DFT results

Ge2LaRh2(001) (space group #139), terminated by Ge over 2 Rh and, on the other side, terminated by La over Ge by r²SCAN → mean surface energy 1.16 J/m², mean tensile surface stress averaged over directions 0.3 N/m
barium phosphide(110) (space group #122), terminated by a half layer of P over Ba by r2SCAN+rVV10 → mean surface energy 0.73 J/m², filled surface states above valence top 0.28 eV, mean tensile surface stress averaged over directions -0.2 N/m
orthorhombic GaO5ScSr2(110), terminated by a half layer of Sc over SrO by r²SCAN → mean surface energy 1.37 J/m², filled surface states above valence top 0.21 eV, empty surface states below conduction bottom 1.10 eV, mean tensile surface stress averaged over directions -0.2 N/m
pentacopper silicide(11-20) (space group #189), terminated by 3 Cu over Cu2Si and, on the other side, terminated by Cu2Si over 3 Cu by r²SCAN → mean surface energy 1.34 J/m², mean tensile surface stress averaged over directions 1.9 N/m
Ce3Ga4Cl (space group I4/mcm), (110) surface, ending in Ce over 2 Ga and, on the other side, ending in Ce2Cl2 over Ce by r²SCAN → mean surface energy 1.04 J/m², mean tensile surface stress averaged over directions 0.2 N/m
Co2MnSn (space group Fm-3m), (100) surface, ending in 2 Co over MnSn and, on the other side, ending in MnSn over 2 Co by r²SCAN → mean surface energy 1.90 J/m², mean tensile surface stress averaged over directions 2.3 N/m
Ir3Sn7(211) (space group #229), terminated by 4 Sn over 2 Sn and, on the other side, terminated by 2 Sn over Ir3Sn3 by r²SCAN → mean surface energy 0.81 J/m², mean tensile surface stress averaged over directions 1.1 N/m
CuNd3S7Sn(0001) (space group #173), terminated by a half layer of S over S and, on the other side, terminated by a half layer of S over Cu by r²SCAN → mean surface energy 0.72 J/m², mean tensile surface stress averaged over directions 0.7 N/m
β-silicon nitride(10-10), terminated by Si over N by r²SCAN → mean surface energy 2.60 J/m², filled surface states above valence top 0.77 eV, empty surface states below conduction bottom 3.49 eV, mean tensile surface stress averaged over directions -0.8 N/m; vs experimental value: Si3N4 (phase not stated): mean surface energy 1.8 J/m² (clean powder)
BLa5O13Si2(010) (space group #6), terminated by a half layer of La over 2 O by r²SCAN → mean surface energy 0.91 J/m², mean tensile surface stress averaged over directions 0.7 N/m
DyZn12(110) (space group #139), terminated by a half layer of Zn over 2 Zn and 2 Zn and, on the other side, terminated by a half layer of Zn over DyZn2 by r²SCAN → mean surface energy 1.36 J/m², mean tensile surface stress averaged over directions 0.4 N/m
Ca6GeO8(100) (space group #225), terminated by O over Ca4O2 and, on the other side, terminated by Ca2GeO4 over O by r²SCAN → mean surface energy 0.68 J/m², filled surface states above valence top 0.42 eV, mean tensile surface stress averaged over directions 1.5 N/m
CuPt7(110) (space group #225), terminated by 4 Pt over Pt3Cu and, on the other side, terminated by Pt3Cu over 4 Pt by r²SCAN → mean surface energy 2.14 J/m², mean tensile surface stress averaged over directions 2.1 N/m
Ag2BeSiS4 (space group I-4), (001) surface, ending in half a plane of AgBe over 2 S by r²SCAN → mean surface energy 0.62 J/m², filled surface states above valence top 0.56 eV, mean tensile surface stress averaged over directions -0.5 N/m
B4BiCr3O12(11-23) (space group #155), terminated by O (out of BO) over a half layer of B, Bi, a half layer of O, O, O (out of 3 O), a half layer of Cr, BO, 2 O, a half layer of O and Cr and, on the other side, terminated by a half layer of O over a half layer of Cr, B, 2 O (out of 3 O), a half layer of O, O, a half layer of B, Cr, 2 O, 2 O, B (out of BO) and 2 Cr by r2SCAN+U → mean surface energy 1.23 J/m², filled surface states above valence top 0.40 eV, empty surface states below conduction bottom 1.19 eV, mean tensile surface stress averaged over directions 1.0 N/m
O7OsSm3(001) (space group #63), terminated by 2 O over SmOs and, on the other side, terminated by Sm2O3 over 2 O by r²SCAN → mean surface energy 1.38 J/m², filled surface states above valence top 0.55 eV, mean tensile surface stress averaged over directions 0.1 N/m